Simulation summary

| compound | symmetry | theory | result |
|---|---|---|---|
| Ba3Cu6LaO14Y2 | Fmm2 | r²SCAN | largest sphere-integrated spin magnetisation 0.51 μB; average spin splitting in the highest 1 eV of occupied states 0.021 eV; average spin splitting in the lowest 1 eV of unoccupied states 0.013 eV; energy difference E_non-AM − E_AM between the most stable non-altermagnetic and altermagnetic orders -0.3 meV per magnetic atom |
| CoIr3 intermetallic | Pmmm | r²SCAN | largest sphere-integrated spin magnetisation 1.87 μB |